First-principles data

When the gas-phase reaction SeHEt → SeH + Et is calculated with ωB97M(2)//PBE0-D3(BJ), the bond dissociation enthalpy at 298 K is 267.0 kJ/mol.
We ran PBE0-D3(BJ) on the gas-phase reaction Y(dmap)3 → Y(dmap)2 + dmap (dmap: 1-dimethylamino-2-propoxo) (remark: not checked against measurements; the functionals disagree widely) and found that its bond dissociation enthalpy at 298 K is 504.4 kJ/mol and its ΔS(298 K, 1 bar) for the reaction is 222 J/(mol K).
When the gas-phase reaction MgCp2(SMe2) → MgCp2 + Me2S is calculated with ωB97M-V//PBE0-D3(BJ) (remark: not checked against measurements), the bond dissociation enthalpy at 298 K is 16.1 kJ/mol, the ΔG (298 K, 1 bar) is -27 kJ/mol, the ΔG (500 K, 1 bar) is -59 kJ/mol and the ΔG (700 K, 1 bar) is -89 kJ/mol.
When the gas-phase reaction AsMe2(NCO) → AsMe2 + NCO is calculated with CCSD(T)//PBE0-D3(BJ) (remark: not checked against measurements), the bond dissociation enthalpy at 298 K is 337.4 kJ/mol.
We ran CCSD(T)//PBE0-D3(BJ) on the gas-phase reaction GeCl2(OH)2 → GeCl2(OH) + OH (remark: not checked against measurements) and found that its bond dissociation enthalpy at 298 K is 425.6 kJ/mol.
We ran ωB97M(2)//PBE0-D3(BJ) on the gas-phase reaction AlCpMe2 → AlMe2 + Cp (remark: not checked against measurements) and found that its bond dissociation enthalpy at 298 K is 342.9 kJ/mol.
We ran ωB97M-V//PBE0-D3(BJ) on the gas-phase reaction InCl2Br → InClBr + Cl (remark: not checked against measurements) and found that its bond dissociation enthalpy at 298 K is 360.3 kJ/mol, its ΔG (298 K, 1 bar) is 319 kJ/mol, its ΔG (500 K, 1 bar) is 290 kJ/mol and its ΔG (700 K, 1 bar) is 261 kJ/mol.
When the gas-phase reaction Ge(NMe2)(OH)3 → Ge(NMe2)(OH)2 + OH is calculated with ωB97M-V//PBE0-D3(BJ) (remark: not checked against measurements), the bond dissociation enthalpy at 298 K is 427.4 kJ/mol, the ΔG (298 K, 1 bar) is 380 kJ/mol, the ΔG (500 K, 1 bar) is 348 kJ/mol and the ΔG (700 K, 1 bar) is 316 kJ/mol.
When the gas-phase reaction ZrH(OMe)3 → Zr(OMe)3 + H is calculated with ωB97M-V//PBE0-D3(BJ) (remark: not checked against measurements), the bond dissociation enthalpy at 298 K is 314.8 kJ/mol, the ΔG (298 K, 1 bar) is 277 kJ/mol, the ΔG (500 K, 1 bar) is 251 kJ/mol and the ΔG (700 K, 1 bar) is 224 kJ/mol.
We ran ωB97M(2)//PBE0-D3(BJ) on the gas-phase reaction Ni(CO)3(OH2) → Ni(CO)2(OH2) + CO (remark: this method missed its lab check) and found that its bond dissociation enthalpy at 298 K is 128.5 kJ/mol.
When the gas-phase reaction SnBr4 → SnBr3 + Br is calculated with PBE0-D3(BJ), the bond dissociation enthalpy at 298 K is 282.1 kJ/mol and the ΔS(298 K, 1 bar) for the reaction is 152 J/(mol K).
When the gas-phase reaction Al(SiH3)3 → Al(SiH3)2 + SiH3 is calculated with CCSD(T)//PBE0-D3(BJ) (remark: not checked against measurements), the bond dissociation enthalpy at 298 K is 280.0 kJ/mol.
When the gas-phase reaction SiH3(NC4H8) → SiH3 + NC4H8 (NC4H8: pyrrolidino) is calculated with ωB97M-V//PBE0-D3(BJ) (remark: not checked against measurements), the bond dissociation enthalpy at 298 K is 371.7 kJ/mol, the ΔG (298 K, 1 bar) is 323 kJ/mol, the ΔG (500 K, 1 bar) is 288 kJ/mol and the ΔG (700 K, 1 bar) is 253 kJ/mol.
We ran ωB97M-V//PBE0-D3(BJ) on the gas-phase reaction GeCl2(CO) → GeCl2 + CO (remark: not checked against measurements; a ligand is only loosely held) and found that its bond dissociation enthalpy at 298 K is 9.9 kJ/mol, its ΔG (298 K, 1 bar) is -25 kJ/mol, its ΔG (500 K, 1 bar) is -50 kJ/mol and its ΔG (700 K, 1 bar) is -76 kJ/mol.
We ran ωB97M(2)//PBE0-D3(BJ) on the gas-phase reaction Sn(OH) → Sn + OH (remark: not checked against measurements; spin-orbit coupling is treated only roughly) and found that its bond dissociation enthalpy at 298 K is 350.2 kJ/mol.
We ran PBE0-D3(BJ) on the gas-phase reaction Ti(NMe2)(OH)3 → Ti(NMe2)(OH)2 + OH (remark: not checked against measurements) and found that its bond dissociation enthalpy at 298 K is 432.6 kJ/mol and its ΔS(298 K, 1 bar) for the reaction is 147 J/(mol K).
When the gas-phase reaction TeHI → TeH + I is calculated with PBE0-D3(BJ) (remark: spin-orbit coupling is treated only roughly), the bond dissociation enthalpy at 298 K is 162.3 kJ/mol and the ΔS(298 K, 1 bar) for the reaction is 102 J/(mol K).
We ran r2SCAN-D4//PBE0-D3(BJ) on the gas-phase reaction LaCp2(OEt) → LaCp2 + OEt (remark: not checked against measurements) and found that its bond dissociation enthalpy at 298 K is 443.7 kJ/mol.
We ran r2SCAN-D4//PBE0-D3(BJ) on the gas-phase reaction Cu(hfac)(CO) → Cu(hfac) + CO (hfac: hexafluoroacetylacetonato) (remark: this method missed its lab check) and found that its bond dissociation enthalpy at 298 K is 201.6 kJ/mol.
When the gas-phase reaction As(OSiMe3)3 → As(OSiMe3)2 + OSiMe3 is calculated with r2SCAN-D4//PBE0-D3(BJ) (remark: not checked against measurements), the bond dissociation enthalpy at 298 K is 379.1 kJ/mol.
When the gas-phase reaction GeMe3(OSiMe3) → GeMe3 + OSiMe3 is calculated with ωB97M(2)//PBE0-D3(BJ) (remark: not checked against measurements), the bond dissociation enthalpy at 298 K is 473.3 kJ/mol.
When the gas-phase reaction TaCl3(OiPr)2 → TaCl3(OiPr) + OiPr is calculated with ωB97M(2)//PBE0-D3(BJ) (remark: not checked against measurements), the bond dissociation enthalpy at 298 K is 425.6 kJ/mol.
We ran PBE0-D3(BJ) on the gas-phase reaction Sn(iPr)4 → Sn(iPr)3 + iPr and found that its bond dissociation enthalpy at 298 K is 241.5 kJ/mol and its ΔS(298 K, 1 bar) for the reaction is 207 J/(mol K).
When the gas-phase reaction AlH2F → AlHF + H is calculated with ωB97M-V//PBE0-D3(BJ) (remark: not checked against measurements), the bond dissociation enthalpy at 298 K is 358.6 kJ/mol, the ΔG (298 K, 1 bar) is 323 kJ/mol, the ΔG (500 K, 1 bar) is 298 kJ/mol and the ΔG (700 K, 1 bar) is 273 kJ/mol.